Simulation summary

A neutral missing Te atom (next to 1 Au and 3 Ni) in Ni₅AuTe₈ (No. 119) (cell size N_atoms = 28) was studied in r2SCAN, where its mean radial shift ⟨Δr⟩ of the defect's first neighbours (negative if inward) equals 0.189 Å and its largest displacement of a host atom equals 0.279 Å.

Nb₂HfCN₂ (No. 107) was studied in rev-vdW-DF2 (remark: doubtful: it includes the strain energy of another functional's geometry), where its heat of formation equals -1.36 eV/atom.

CaGe3S4 (Pm) was studied in rVV10, where its calculated widest gap in the density of states around EF equals 0.770 eV and its calculated energy separation between the highest filled and lowest empty states equals 0.770 eV.

Within r2SCAN+rVV10, a nanosheet of NbS₂Br₂ (No. 12) (3L) is found to have an electron affinity χ of 4.04 eV.

Within PBEsol, In₂Co₃O₈ (No. 12) is found to have a volume per atom of 10.4 A^3/atom.

Within HSE06, a neutral O interstitial defect in AgKFr₂F₆ (No. 225) (30-atom host supercell, chemical potentials taken from the elemental phases) (remark: doubtful: it includes the strain energy of another functional's geometry) is found to have a ΔEf of 1.52 eV.

Within r2SCAN, a substitutional Mg impurity at the In site in InCu₃ (No. 194) (1-in-6 replacement) is found to have a substitutional energy of -0.12 eV.

AlGa₆CN₆ (No. 5) (intermediate pair configuration) was studied in HSE06 (remark: doubtful: the run may have ended in a false, metastable or unconverged electronic or spin state), where its calculated widest gap in the density of states around EF equals 2.490 eV, its net μ_spin per cell equals 0.222 μ_B and its highest spin moment of any atom equals 0.129 μ_B.

Al₂Ni (No. 139) was studied in HSE06, where its electronic DOS in a window of about ±0.4 eV centered on the Fermi energy equals 0.302 states/eV per atom.

Na₄Sr₂SeS₃ (No. 8) was studied in PBEsol+D3(BJ) (remark: doubtful: it includes the strain energy of another functional's geometry), where its heat of formation equals -1.69 eV/atom.

SnPt₇Pd (No. 44) was studied in optPBE-vdW, where its volume per atom equals 16.3 A^3/atom.

Within SevenNet-l3i5 (machine-learned potential), the Co₄FeGe (100) surface (No. 12) (14.9 Å thick film) is found to have a surface energy σ of 2.14 J m⁻².

HfSc₃Mg₂ (No. 123) was studied in r2SCAN, where its electronic DOS in a window of about ±0.4 eV centered on the Fermi energy equals 0.983 states/eV per atom.

LuSr₅O₁₂ (No. 6) (dopants on mutually distant sites) was studied in HISS (remark: doubtful: it includes the strain energy of another functional's geometry), where its defect–defect interaction energy (negative if attractive) equals -1.025 eV.

Within PBEsol, a neutral missing Zr atom (site 1 of 2) in TiZr₂GeO₈ (No. 1) (cell size N_atoms = 36) (remark: doubtful) is found to have a calculated widest gap in the density of states around EF of 1.960 eV.

the Al₃Ga₂P₃Sb₂ (100) surface (No. 44) (8.1 Å thick film) was studied in r2SCAN, where its valence band maximum below the vacuum level equals 5.47 eV.

Within r2SCAN+SOC, the (010) surface of Ta2W4Mo (Cm) (4.5 Å film) is found to have an electronic DOS in a window of about ±0.2 eV centered on the Fermi energy of 0.984 states/eV per atom.

Within HSE06, a neutral Nb self-interstitial in Nb₂Mg₂O₇ (No. 2) (cell size N_atoms = 44) is found to have a calculated widest gap in the density of states around EF of 2.614 eV, a calculated energy separation between the highest filled and lowest empty states of 1.381 eV, a net μ_spin per cell of 1 μ_B and a highest spin moment of any atom of 0.524 μ_B.

Within AM05, a substitutional Sn impurity at the Ga site (site 1 of 6) in Ga₆InP₃As₄ (No. 8) (1-in-18 replacement) (remark: doubtful) is found to have a calculated widest gap in the density of states around EF of 0.332 eV.

A substitutional Cu impurity at the Au site in AuTa₄SiC₂ (No. 187) (1-in-4 replacement) was studied in OFR2 (remark: doubtful: it includes the strain energy of another functional's geometry), where its substitutional energy equals 0.83 eV.

Within PBEsol, a substitutional Ir impurity at the Mg site in akimotoite (MgSiO₃) (No. 148) (1-in-14 replacement) is found to have a net μ_spin per cell of 1 μ_B.

The (100) surface of YZnGa3 (I4mm) (12.5 Å film) was studied in r2SCAN, where its mean nearest-neighbour distance equals 2.612 Å, its distance between the top and bottom atomic planes of the slab equals 10.87 Å and its shortest interatomic distance equals 2.373 Å.

Within WC, Sn3Ge5 (Cm) is found to have an electronic DOS in a window of about ±0.4 eV centered on the Fermi energy of 0.088 states/eV per atom.

A nanosheet of Mn₂CdBr₆ (No. 12) (1L) was studied in LDA, where its electron affinity χ equals 4.40 eV.

Within SevenNet-l3i5 (machine-learned potential), NiMn₃Y₂Si₄ (No. 115) is found to have a volume per atom of 15.6 A^3/atom.

Within r2SCAN, WNbGe₄ (No. 12) is found to have an electronic DOS in a window of about ±0.2 eV centered on the Fermi energy of 0.271 states/eV per atom.

A substitutional Ni impurity at the Mn site in AlMn (No. 123) (12.5% Ni doping) was studied in PBEsol, where its electronic DOS in a window of about ±0.4 eV centered on the Fermi energy equals 0.617 states/eV per atom, its spin polarization near the Fermi level equals -37.33 %, its net μ_spin per cell equals 15.02 μ_B and its highest spin moment of any atom equals 2.422 μ_B.

Within PBEsol, Fe₂Y₃B₂N₃ (No. 139) is found to have a lowest zone-centre optic mode frequency (negative when imaginary) of 125.2 1/cm.

The (10-11) surface of Pd2Ni2Zn3 (R-3m) (10.5 Å film) was studied in r2SCAN, where its work function equals 4.22 eV.

Within PBEsol, the CeOBiS₂ (101) surface (No. 129) (7.8 Å thick film) is found to have a surface energy σ of 0.72 J m⁻².

Within optB88-vdW, a substitutional Sb impurity at the Si site in GaPd₂SrSi (No. 129) (1-in-8 replacement) is found to have an electronic DOS in a window of about ±0.4 eV centered on the Fermi energy of 0.544 states/eV per atom.

the Sn₃ZnAu₃ (112̄0) surface (No. 148) (7.9 Å thick film) was studied in PBEsol, where its work function equals 4.41 eV.